First-principles data

formula  case  functional  remark  ΔBE(As 3d) vs. defect-free bulk [eV]
cubic GaAs  H–Zn complex (H_i–Zn_Ga), charge 0, atom: As with 1 H at 1.52 Å and 3 Ga at 2.46 Å, 1.5 Å from the defect  PBEsol ΔSCF on r2SCAN geometries  such values missed their lab check; one k-point can split like atoms by about 0.3 eV  0.47